Compound; System; Theory; Remark; Result
gas-phase reaction WF6 + Si(OH)(NH2)3 → W(OSi(NH2)3)F5 + HF; "second reactant: a molecular model of a silanol on nitride; surface modeled: silicon nitride"; ωB97M-V//ωB97X-D3(BJ); not checked against measurements; activation enthalpy at 298 K relative to the separated reactants on the singlet surface 42.9 kJ mol⁻¹
gas-phase reaction SiMe(NMe2)3 → SiHMe(NMe2)2 + MeN=CH2; -; CCSD(T)//PBE0-D3(BJ); not checked against measurements; ΔH‡_298K for a single step 334.6 kJ mol⁻¹